formula	symmetry	system	method	result
tetragonal Ta2Ge	I4/mmm	at the lattice parameters of Ta2Sn	DFT-LDA	near-Fermi-level density of states (DOS, window half-width ≈ 0.2 eV) 0.509 states/eV per atom; mean magnitude of the group velocity on the Fermi surface 4.944 10⁵ m/s
beta-hafnium molybdate	C2/c	-2% (001) biaxial strain	r²SCAN	cell volume per atom 13 A^3/atom
cubic AgCu4Y	F-43m	-	HSE	cell volume per atom 15 A^3/atom
monoclinic CdSbBr	P21/m	at the lattice parameters of CdSbI	HSE06+D3(BJ)	calculated direct band gap 0.734 eV
monoclinic Sn2Cu2Sr	C2/m	uniaxially strained by +2% along [001]	PET-MAD-S 1.6 (machine-learned potential)	energy relative to the unstrained structure 2.623 meV atom⁻¹; σ (uniaxial, tension positive) 1.878 GPa
orthorhombic Ga4P2AsSb	Pmm2	-	HISS	electron effective mass m* 0.17 m_e
Sc3S2	R-3m	+2.4% uniaxial strain along [0001], other dimensions held	r²SCAN	nearest-neighbor distance averaged over all atoms 2.609 Å; minimum distance from S to its nearest neighbors 2.600 Å; d_max from S to its first coordination shell 2.623 Å
K2GeClBr3	Immm	-	HSE	wavenumber of the lowest-lying optical phonon at the Brillouin zone centre (negative if imaginary) -117.9 1/cm
tetragonal Tl2Ru3IrSc6	I4mm	-	PET-OMat-S (machine-learned potential)	aggregate shear-wave velocity VS 2.346 km/s; elastic Debye temperature θD 292.7 K
monoclinic Tl3Y3S3TeSe2	Cm	-	HSE	calculated VBM–CBM gap 1.9 eV
monoclinic KRbO6	C2/m	-	GGA-PBEsol	wavenumber of the lowest-lying optical phonon at the Brillouin zone centre (negative if imaginary) 38.66 1/cm
trigonal Pb6STe5	P-3m1	-	r²SCAN	cell volume per atom 33 A^3/atom